amorphous SiO2 after drying, with exposed, strained Si and a free OH coverage of 1.4 per nm², reaction HfCl4 → HfCl3* + Cl* at a full inhibitor layer of aniline (bound by aniline → C6H6N* + H*; 1.4 per nm²), less one molecule per cell,, surface cell area 1.45 nm², p = 10 Pa by transition-state theory on HSE06-D3(BJ)//r²SCAN+rVV10 (remark: not checked against measurements; one patch of a glass that a learned potential made; the slab has a lower form; with estimated vibrations) => Arrhenius Ea of the reaction from the adsorbed state at 250 °C 0.57 eV, common logarithm of the forward reaction rate coefficient (per second, from the adsorbed state) at 250 °C 7.6, log10 of the backward rate constant (s⁻¹) at 250 °C -12.6, log10 of the reaction probability at 250 °C 0.0
bare W(110) surface, reaction Mo(NtBu)2(NMe2)2 → Mo(NtBu)2(NMe2)* + NMe2* (Mo(NtBu)2(NMe2)2 = bis(tert-butylimido)bis(dimethylamido)molybdenum) at a full inhibitor layer of (dimethylamino)trimethylsilane (bound by SiMe3(NMe2) → SiC5H14N* + ½ H2; 2.0 per nm²), less one molecule per cell,, surface cell area 1.48 nm², p = 10 Pa by transition-state theory on r²SCAN+rVV10 (remark: not checked against measurements; an unconfirmed saddle; the inhibitors move aside, over an unknown barrier; with estimated vibrations) => Arrhenius Ea of the reaction from the adsorbed state at 250 °C 0.29 eV, log10 A (s⁻¹), reaction from the adsorbed state, 250 °C 13.1, common logarithm of the forward reaction rate coefficient (per second, from the adsorbed state) at 250 °C 10.3, log10 of the backward rate constant (s⁻¹) at 250 °C 8.0, log10(r_fwd / s⁻¹) per site at 250 °C, reverse reaction neglected 4.1
bare Ru(0001) surface, reaction Ru(dmbd)(CO)3 → Ru(dmbd)(CO)2* + CO* (Ru(dmbd)(CO)3 = tricarbonyl(2,3-dimethylbutadiene)ruthenium) at a full inhibitor layer of butanethiol (bound by BuSH → C4H9S* + ½ H2; 5.7 per nm²), surface cell area 1.57 nm², p = 10 Pa by transition-state theory on optB88-vdW//r²SCAN+rVV10 (remark: not checked against measurements; from a constrained structure, not a true saddle; other bonds change too; the inhibitors move aside, over an unknown barrier; the top may be a constrained point on the way into the layer; with estimated vibrations) => Arrhenius Ea of the reaction from the adsorbed state at 250 °C 4.02 eV, common logarithm of the forward reaction rate coefficient (per second, from the adsorbed state) at 250 °C -27.0, log10 of the reaction probability at 250 °C -40.4
amorphous Ta2O5 surface with an OH density of 4.7 nm⁻², reaction O-H* + SiMe3(NMe2) → O-SiMe3* + HNMe2 (SiMe3(NMe2) = (dimethylamino)trimethylsilane), surface cell area 1.27 nm², p = 10 Pa by transition-state theory on rev-vdW-DF2//r²SCAN+rVV10 (remark: this method missed its lab check on sticking probabilities; a lower path may exist; one patch of a glass that a learned potential made; the slab has a lower form; with estimated vibrations) => Arrhenius Ea of the reaction from the adsorbed state at 250 °C 0.48 eV, common logarithm of the forward reaction rate coefficient (per second, from the adsorbed state) at 250 °C 10.0, log10 of the backward rate constant (s⁻¹) at 250 °C 5.0, log10 of the reaction probability at 250 °C -1.0